[a mean-field microkinetic model on optB88-vdW//rev-vdW-DF2 (worse than guessing on published processes)] thermal ALD of NbSi2 on Si-terminated NbSi2(10-12) from NbCp(CO)4, then Si2H6, doses: 10 Pa for 2 s then 100 Pa for 10 s, with 5 s purges (remark: this model missed its lab check; the model has no sink for the precursor's carbon, so any that stays limits growth; saturation is unsure, as dense layers rebuild the surface; no growth of NbSi2, with solid SiC favoured; that may be false, as this functional puts deposition too far uphill): net number of Nb atoms deposited per unit area per cycle at 100 °C = 0.00 atoms/nm², net number of Si atoms deposited per unit area per cycle at 100 °C = 0.00 atoms/nm², net number of Nb atoms deposited per unit area per cycle at 200 °C = 0.00 atoms/nm², net number of Si atoms deposited per unit area per cycle at 200 °C = 0.00 atoms/nm², net number of Nb atoms deposited per unit area per cycle at 300 °C = 0.00 atoms/nm², net number of Si atoms deposited per unit area per cycle at 300 °C = 0.00 atoms/nm²